Relaxed structures from a DFT study of these cases:
- bulk polar (Pca21) Hf0.5Zr0.5O2; ordered alloy, stress-free
- bulk fluorite-type CoSi2; stress-free
- a shorted capacitor of polar (Pca21) Hf0.5Zr0.5O2 (001) between Si-ended CoSi2(001) electrodes; 8 cation planes thick, ordered alloy, fluorite-type CoSi2 strained to fit the film, abrupt single-domain model

They can include metastable forms, forms that only their symmetry keeps from distorting, and reference structures, such as a clean host or a free molecule. Many lattices were held, and may come from another functional. Learned potentials proposed many of the starting structures, and made any amorphous part.

A periodic stack of film and electrode (6 Co, 8 Hf, 1 N, 31 O, 16 Si and 8 Zr atoms), relaxed in r2SCAN+rVV10 with its third lattice vector free:
70
Lattice="0.0015 5.0351 0 -5.2453 0 0 0.1442 2.4974 31.1023" pbc="T T T"
Hf -0.156 4.934 0.013
O -1.89 0.924 0.643
O -4.523 1.619 0.66
O -1.219 3.584 1.247
O -3.865 3.998 1.246
Hf -5.059 2.621 2.513
Zr -2.437 4.979 2.519
O -0.664 0.914 3.194
O -3.295 1.663 3.173
O -1.362 3.59 3.767
O -4.007 4.001 3.769
Hf -0.153 4.953 5.044
Zr -2.776 2.62 5.052
O -1.924 0.886 5.691
O -4.552 1.634 5.718
O -1.208 3.582 6.299
O -3.854 3.996 6.299
Hf -5.059 2.63 7.57
Zr -2.437 4.968 7.579
O -0.66 0.913 8.242
O -3.289 1.666 8.217
O -1.358 3.587 8.826
O -4.004 4.003 8.829
Zr -2.777 2.617 10.105
Hf -0.155 4.957 10.097
O -1.933 0.878 10.731
O -4.558 1.641 10.765
O -1.212 3.58 11.357
O -3.859 3.999 11.358
Hf -5.054 2.638 12.626
Zr -2.439 4.969 12.626
O -3.269 1.686 13.243
O -0.647 5.937 13.26
O -1.351 3.588 13.886
O -3.992 4.019 13.895
Hf -0.174 4.979 15.125
Zr -2.784 2.614 15.151
O -4.589 1.691 15.731
O -1.934 5.917 15.747
O -1.254 3.58 16.436
O -3.901 4.049 16.455
Hf -4.987 2.719 17.653
Zr -2.417 4.92 17.697
N -3.582 6.463 18.292
O -0.966 6.265 18.367
Si -3.685 3.839 20.029
Si -1.04 3.817 20.012
Si -3.634 6.346 20.023
Si -1.032 6.331 20.071
Co -2.356 2.54 21.34
Co -4.97 5.134 21.345
Si -3.665 3.834 22.745
Si -1.042 3.836 22.742
Si -1.044 6.35 22.798
Si -3.661 6.354 22.796
Co -4.975 2.603 24.145
Co -2.355 5.063 24.147
Si -3.657 3.834 25.544
Si -1.043 3.822 25.537
Si -3.674 6.348 25.472
Si -1.043 6.345 25.48
Co -2.361 2.52 26.942
Co -4.984 5.125 26.942
Si -1.152 6.234 28.195
Si -3.777 6.447 28.201
Si -0.878 3.692 28.272
Si -3.507 3.948 28.266
O -1.247 6.2 29.866
O -3.875 6.467 29.871
Zr -2.639 5.136 31.088

A periodic stack of film and electrode (6 Co, 8 Hf, 1 N, 31 O, 16 Si and 8 Zr atoms), relaxed in r2SCAN+rVV10 with its third lattice vector free:
70
Lattice="0.0015 5.0351 0 -5.2453 0 0 -0.0816 -1.894 30.9224" pbc="T T T"
Zr -2.764 2.686 0.004
O -4.507 1.628 0.61
O -1.882 0.963 0.657
O -3.876 4.006 1.213
O -1.247 3.632 1.258
Zr -2.454 -0.029 2.499
Hf -5.078 2.639 2.473
O -0.689 0.952 3.198
O -3.322 1.686 3.16
O -4.039 4.019 3.742
O -1.388 3.62 3.757
Hf -0.176 -0.061 5.021
Zr -2.797 2.642 5.024
O -1.942 0.916 5.689
O -4.568 1.647 5.719
O -1.226 3.609 6.287
O -3.87 4.014 6.279
Hf -5.08 2.65 7.548
Zr -2.461 -0.044 7.554
O -0.69 0.945 8.244
O -3.316 1.681 8.219
O -1.385 3.617 8.813
O -4.03 4.023 8.812
Hf -0.177 -0.053 10.076
Zr -2.796 2.638 10.083
O -1.945 0.911 10.742
O -4.573 1.658 10.764
O -1.226 3.609 11.346
O -3.871 4.019 11.343
Zr -2.455 -0.049 12.613
Hf -5.074 2.66 12.603
O -3.297 1.697 13.245
O -0.667 0.932 13.271
O -1.369 3.608 13.88
O -4.016 4.031 13.88
Hf -0.181 -0.028 15.115
Zr -2.798 2.616 15.121
O -1.951 0.897 15.736
O -4.577 1.68 15.775
O -3.893 -0.997 16.443
O -1.244 3.6 16.445
Zr -2.397 -0.157 17.692
Hf -5.012 2.766 17.668
O -1.007 1.257 18.294
O -3.639 1.383 18.294
Si -3.7 -1.213 19.958
Si -3.653 1.287 20.023
Si -1.052 1.292 20.02
Si -1.054 3.812 19.954
Co -4.994 0.071 21.278
Co -2.369 2.543 21.268
Si -3.679 -1.21 22.694
Si -1.06 -1.212 22.695
Si -3.677 1.305 22.732
Si -1.059 1.308 22.731
Co -2.37 0.031 24.089
Co -4.987 2.579 24.084
Si -3.689 1.303 25.431
Si -1.048 1.301 25.415
Si -3.693 -1.204 25.46
Si -1.04 -1.203 25.455
Co -2.357 2.563 26.826
Co -4.996 0.049 26.933
Si -3.694 1.347 28.098
Si -1.147 1.269 28.113
Si -1.093 -1.2 28.227
Si -3.521 -1.16 28.33
N -3.901 2.467 29.463
O -1.162 1.382 29.785
Hf -0.258 3.048 30.87
